Relaxed structures from a DFT study of C on O's site next to Sc on Hf's site in HfO2 (P21/c); at a 3-fold site of O

They can include metastable forms, forms that only their symmetry keeps from distorting, and reference structures, such as a clean host or a free molecule. Many lattices were held, and may come from another functional. Learned potentials proposed many of the starting structures, and made any amorphous part.

A supercell with the defect (1 C, 31 Hf, 63 O and 1 Sc atoms, charge +1, net moment 2 μB), relaxed in r2SCAN:
96
Lattice="1.7293 0 -10.4475 9.3624 0 5.2101 -5.1136 -10.3633 0.0068" pbc="T T T"
Hf 0.39 -2.391 -9.371
C -1.577 -7.913 -9.145
Hf -2.535 -10.153 -8.854
O -1.18 -6.73 -8.711
O 4.391 -0.713 -8.743
O 1.114 -9.037 -7.93
O 1.011 -3.843 -7.933
O 1.443 -6.454 -7.758
O 1.567 -1.313 -7.74
O 3.325 -4.325 -7.016
O -1.791 -9.554 -6.948
Hf 5.054 -5.38 -6.782
Hf 5.108 -0.185 -6.768
Hf 0.021 -5.378 -6.652
Hf 2.183 -7.996 -6.33
Hf 2.198 -2.787 -6.306
Hf 7.3 -2.821 -6.335
O 3.898 -6.922 -6.069
O 3.934 -1.735 -6.082
O -1.199 -6.892 -6.015
O 0.615 -9.102 -5.337
O 5.841 -9.104 -5.316
O 0.629 -3.942 -5.315
O 5.703 -3.891 -5.344
O 6.149 -6.372 -5.178
O 1.128 -6.438 -5.109
O 1.112 -1.254 -5.104
O 6.234 -1.251 -5.133
O 8.08 -3.594 -4.462
O 2.938 -8.651 -4.432
O -2.207 -8.606 -4.371
O 2.918 -3.421 -4.405
Hf 4.645 -7.561 -4.153
Hf 4.641 -2.338 -4.157
Hf -0.46 -7.561 -4.126
Hf -0.45 -2.374 -4.124
Hf 1.76 -10.158 -3.706
Hf -3.368 -10.133 -3.671
Hf 1.769 -4.962 -3.679
Hf 6.745 -4.943 -3.742
O -1.629 -6.047 -3.414
O 3.485 -6.035 -3.443
O 8.583 -0.902 -3.424
O 3.485 -0.82 -3.433
O 0.195 -9.037 -2.727
O 5.251 -9.032 -2.707
O 0.193 -3.836 -2.714
O 5.292 -3.842 -2.745
O 0.686 -6.524 -2.521
O 5.746 -6.508 -2.508
O 5.795 -1.35 -2.521
O 0.694 -1.325 -2.487
O 7.65 -4.392 -1.916
O 2.499 -9.526 -1.804
O 2.486 -4.333 -1.78
O -2.63 -9.491 -1.696
Hf -0.88 -5.406 -1.529
Hf 4.21 -5.407 -1.516
Hf 4.235 -0.222 -1.528
Hf 9.332 -0.216 -1.527
Hf 1.347 -7.995 -1.113
Hf 6.431 -7.976 -1.081
Hf 1.324 -2.798 -1.079
Hf 6.463 -2.829 -1.114
O -2.035 -6.905 -0.783
O 3.076 -6.943 -0.836
O 3.071 -1.75 -0.836
O 8.183 -1.761 -0.832
O -0.198 -9.139 -0.124
O 4.867 -9.111 -0.1
O -0.245 -3.926 -0.102
O 4.877 -3.92 -0.124
O 0.346 -6.406 0.065
O 5.36 -6.435 0.103
O 0.23 -1.254 0.127
O 5.392 -1.278 0.087
O 7.217 -3.494 0.749
O 2.064 -8.631 0.815
O 2.05 -3.4 0.845
Sc -1.04 -7.605 1.014
Hf 3.785 -7.561 1.078
Hf 3.798 -2.356 1.066
Hf 0.917 -10.167 1.531
Hf 6.014 -4.959 1.506
Hf 0.883 -4.944 1.514
O 2.61 -6.027 1.777
O 7.746 -0.883 1.807
O 4.432 -9.016 2.505
O 4.431 -3.846 2.486
O 4.926 -6.504 2.7
O 4.919 -1.35 2.698
O 1.664 -9.507 3.435
O 6.76 -4.303 3.38
Hf 8.493 -0.215 3.708
Hf 5.582 -7.903 4.091
O 7.284 -1.73 4.412

A supercell with the defect (1 C, 31 Hf, 63 O and 1 Sc atoms, charge +1, net moment 2 μB), relaxed in HSE06:
96
Lattice="1.7293 0 -10.4475 9.3624 0 5.2101 -5.1136 -10.3633 0.0068" pbc="T T T"
Hf 0.383 -2.392 -9.369
C -1.584 -7.927 -9.173
Hf -2.541 -10.156 -8.85
O -1.196 -6.766 -8.715
O 4.377 -0.732 -8.724
O 1.126 -9.04 -7.938
O 1.023 -3.841 -7.935
O 1.424 -6.451 -7.753
O 1.557 -1.307 -7.728
O -1.782 -9.535 -6.964
O 3.335 -4.308 -7.032
Hf 5.048 -5.381 -6.782
Hf 5.103 -0.184 -6.77
Hf 0.024 -5.371 -6.64
Hf 2.188 -7.999 -6.329
Hf 2.205 -2.785 -6.303
Hf 7.304 -2.822 -6.336
O 3.884 -6.905 -6.051
O 3.925 -1.718 -6.064
O -1.206 -6.875 -6
O 0.625 -9.098 -5.346
O 5.848 -9.109 -5.325
O 0.642 -3.938 -5.318
O 5.714 -3.889 -5.35
O 6.135 -6.371 -5.172
O 1.118 -6.436 -5.101
O 1.101 -1.255 -5.094
O 6.223 -1.249 -5.126
O 2.949 -8.668 -4.451
O 8.085 -3.605 -4.477
O -2.197 -8.619 -4.385
O 2.931 -3.435 -4.42
Hf 4.641 -7.56 -4.154
Hf 4.64 -2.336 -4.157
Hf -0.463 -7.559 -4.126
Hf -0.455 -2.373 -4.122
Hf 1.765 -10.157 -3.706
Hf -3.363 -10.132 -3.67
Hf 1.775 -4.96 -3.676
Hf 6.746 -4.942 -3.745
O -1.638 -6.061 -3.398
O 3.475 -6.052 -3.425
O 8.574 -0.916 -3.406
O 3.477 -0.834 -3.417
O 5.306 -3.843 -2.754
O 0.206 -9.038 -2.734
O 5.257 -9.034 -2.711
O 0.206 -3.836 -2.719
O 0.676 -6.521 -2.514
O 5.739 -6.507 -2.502
O 0.684 -1.322 -2.477
O 5.786 -1.349 -2.514
O 7.661 -4.388 -1.932
O 2.509 -9.509 -1.821
O 2.499 -4.317 -1.795
O -2.62 -9.477 -1.711
Hf -0.885 -5.407 -1.528
Hf 4.208 -5.41 -1.515
Hf 4.232 -0.223 -1.529
Hf 9.327 -0.214 -1.525
Hf 1.35 -7.995 -1.113
Hf 6.437 -7.975 -1.078
Hf 1.328 -2.8 -1.076
Hf 6.469 -2.83 -1.114
O -2.043 -6.891 -0.771
O 3.066 -6.926 -0.818
O 3.061 -1.734 -0.819
O 8.172 -1.746 -0.814
O -0.191 -9.138 -0.13
O 4.879 -9.109 -0.106
O -0.237 -3.926 -0.106
O 4.89 -3.919 -0.133
O 0.338 -6.41 0.072
O 5.35 -6.437 0.11
O 0.216 -1.26 0.137
O 5.383 -1.281 0.094
O 7.229 -3.512 0.731
O 2.075 -8.65 0.796
O 2.061 -3.419 0.827
Sc -1.043 -7.607 1.011
Hf 3.781 -7.562 1.079
Hf 3.794 -2.354 1.067
Hf 0.923 -10.168 1.531
Hf 6.019 -4.959 1.506
Hf 0.885 -4.944 1.514
O 2.597 -6.046 1.797
O 7.735 -0.901 1.825
O 4.442 -9.018 2.498
O 4.441 -3.848 2.479
O 4.915 -6.503 2.708
O 4.908 -1.349 2.704
O 1.675 -9.491 3.417
O 6.77 -4.286 3.363
Hf 8.488 -0.218 3.71
Hf 5.586 -7.903 4.088
O 7.272 -1.717 4.43

A supercell with the defect (1 C, 31 Hf, 63 O and 1 Sc atoms, charge +1, net moment 2 μB), relaxed in PBEsol:
96
Lattice="1.7293 0 -10.4475 9.3624 0 5.2101 -5.1136 -10.3633 0.0068" pbc="T T T"
Hf 0.394 -2.383 -9.367
C -1.599 -7.939 -9.169
Hf -2.53 -10.139 -8.859
O -1.203 -6.78 -8.706
O 4.389 -0.723 -8.736
O 1.112 -9.036 -7.932
O 1.013 -3.839 -7.925
O 1.43 -6.455 -7.76
O 1.567 -1.31 -7.74
O -1.781 -9.543 -6.956
O 3.327 -4.322 -7.018
Hf 5.055 -5.384 -6.782
Hf 5.114 -0.189 -6.769
Hf 0.029 -5.373 -6.641
Hf 2.182 -7.999 -6.33
Hf 2.198 -2.787 -6.305
Hf 7.299 -2.826 -6.333
O 3.896 -6.919 -6.066
O 3.93 -1.728 -6.077
O -1.199 -6.884 -6.011
O 0.617 -9.1 -5.336
O 5.83 -9.107 -5.323
O 0.634 -3.938 -5.307
O 5.702 -3.89 -5.343
O 6.151 -6.369 -5.179
O 1.131 -6.436 -5.105
O 1.112 -1.251 -5.105
O 6.234 -1.248 -5.135
O 8.082 -3.593 -4.461
O -2.2 -8.608 -4.378
O 2.942 -8.65 -4.435
O 2.924 -3.42 -4.406
Hf 4.653 -7.558 -4.153
Hf 4.644 -2.33 -4.156
Hf -0.456 -7.555 -4.125
Hf -0.447 -2.368 -4.121
Hf 1.759 -10.151 -3.706
Hf -3.369 -10.127 -3.672
Hf 1.771 -4.955 -3.675
Hf 6.739 -4.936 -3.744
O -1.634 -6.052 -3.406
O 3.486 -6.036 -3.439
O 8.581 -0.9 -3.421
O 3.483 -0.82 -3.43
O 0.197 -9.035 -2.725
O 5.251 -9.03 -2.703
O 0.194 -3.836 -2.708
O 5.294 -3.839 -2.743
O 0.685 -6.523 -2.518
O 5.75 -6.507 -2.509
O 5.796 -1.351 -2.522
O 0.693 -1.326 -2.489
O 7.655 -4.396 -1.92
O 2.502 -9.525 -1.806
O 2.491 -4.33 -1.78
O -2.625 -9.488 -1.704
Hf -0.88 -5.413 -1.523
Hf 4.214 -5.412 -1.514
Hf 4.237 -0.228 -1.528
Hf 9.337 -0.22 -1.527
Hf 1.345 -8 -1.112
Hf 6.433 -7.979 -1.082
Hf 1.32 -2.803 -1.077
Hf 6.465 -2.834 -1.115
O -2.042 -6.904 -0.767
O 3.073 -6.94 -0.832
O 8.183 -1.761 -0.83
O 3.066 -1.747 -0.833
O -0.2 -9.139 -0.122
O 4.871 -9.11 -0.1
O -0.246 -3.928 -0.097
O 4.881 -3.92 -0.123
O 0.342 -6.41 0.068
O 5.36 -6.434 0.102
O 0.231 -1.254 0.125
O 5.392 -1.278 0.084
O 7.223 -3.498 0.748
O 2.066 -8.633 0.812
O 2.053 -3.405 0.842
Sc -1.042 -7.608 1.011
Hf 3.787 -7.557 1.079
Hf 3.8 -2.352 1.067
Hf 0.914 -10.163 1.53
Hf 6.013 -4.955 1.507
Hf 0.879 -4.941 1.516
O 2.604 -6.031 1.781
O 7.741 -0.885 1.809
O 4.43 -9.018 2.504
O 4.433 -3.845 2.487
O 4.923 -6.505 2.698
O 4.921 -1.351 2.697
O 1.664 -9.505 3.431
O 6.762 -4.304 3.381
Hf 8.492 -0.221 3.707
Hf 5.578 -7.912 4.09
O 7.282 -1.73 4.416

A supercell with the defect (1 C, 31 Hf, 63 O and 1 Sc atoms, charge +1, net moment 2 μB), relaxed in RPBE:
96
Lattice="1.7293 0 -10.4475 9.3624 0 5.2101 -5.1136 -10.3633 0.0068" pbc="T T T"
Hf 0.4 -2.386 -9.371
C -1.581 -7.926 -9.135
Hf -2.518 -10.135 -8.863
O -1.179 -6.742 -8.71
O 1.098 -9.029 -7.926
O 0.992 -3.843 -7.925
O 1.448 -6.459 -7.77
O 1.585 -1.318 -7.754
O 3.297 -4.366 -6.979
O -1.804 -9.578 -6.921
Hf 5.057 -5.379 -6.783
Hf 5.115 -0.184 -6.771
Hf 0.024 -5.379 -6.653
Hf 2.18 -7.991 -6.332
Hf 2.195 -2.785 -6.309
Hf 7.298 -2.823 -6.332
O 3.925 -6.959 -6.107
O 3.956 -1.766 -6.119
O -1.186 -6.913 -6.033
O 0.601 -9.106 -5.329
O 5.822 -9.101 -5.311
O 0.617 -3.944 -5.304
O 5.687 -3.894 -5.335
O 6.168 -6.368 -5.186
O 1.145 -6.436 -5.116
O 1.129 -1.248 -5.116
O 6.251 -1.249 -5.142
O 2.917 -8.616 -4.399
O 8.076 -3.585 -4.438
O 2.897 -3.385 -4.373
O -2.226 -8.577 -4.341
Hf 4.651 -7.561 -4.154
Hf 4.642 -2.335 -4.159
Hf -0.457 -7.561 -4.125
Hf -0.445 -2.372 -4.125
Hf 1.756 -10.156 -3.705
Hf -3.372 -10.132 -3.671
Hf 1.767 -4.96 -3.678
Hf 6.737 -4.938 -3.738
O 3.51 -5.996 -3.478
O 8.6 -0.874 -3.456
O 3.505 -0.787 -3.465
O -1.61 -6.02 -3.437
O 0.181 -9.034 -2.717
O 5.24 -9.027 -2.7
O 0.177 -3.832 -2.703
O 5.276 -3.835 -2.734
O 0.701 -6.528 -2.528
O 5.756 -6.509 -2.512
O 5.809 -1.354 -2.53
O 0.709 -1.329 -2.497
O 7.635 -4.41 -1.893
O 2.479 -9.561 -1.77
O -2.648 -9.521 -1.665
O 2.461 -4.366 -1.744
Hf -0.877 -5.408 -1.526
Hf 4.211 -5.405 -1.514
Hf 4.236 -0.223 -1.528
Hf 9.34 -0.218 -1.531
Hf 1.345 -7.997 -1.112
Hf 6.428 -7.976 -1.082
Hf 1.319 -2.796 -1.076
Hf 6.462 -2.827 -1.113
O 3.098 -6.977 -0.868
O 3.091 -1.786 -0.869
O 8.207 -1.793 -0.865
O -2.023 -6.929 -0.791
O -0.212 -9.144 -0.117
O 4.853 -9.115 -0.092
O -0.258 -3.932 -0.093
O 4.862 -3.921 -0.113
O 0.354 -6.406 0.061
O 5.373 -6.429 0.095
O 5.407 -1.274 0.078
O 0.247 -1.244 0.116
O 7.199 -3.464 0.779
O 2.039 -8.594 0.852
O 2.023 -3.359 0.886
Sc -1.04 -7.613 1.009
Hf 3.789 -7.56 1.079
Hf 3.799 -2.356 1.066
Hf 0.912 -10.167 1.531
Hf 6.01 -4.958 1.508
Hf 0.88 -4.946 1.516
O 2.634 -5.989 1.741
O 2.692 -0.672 1.665
O 7.768 -0.847 1.773
O 4.417 -9.013 2.515
O 4.417 -3.84 2.496
O 4.939 -6.508 2.691
O 4.935 -1.353 2.689
O 6.741 -4.334 3.409
O 1.638 -9.541 3.47
Hf 8.495 -0.213 3.707
Hf 5.58 -7.909 4.095
O 7.306 -1.76 4.382
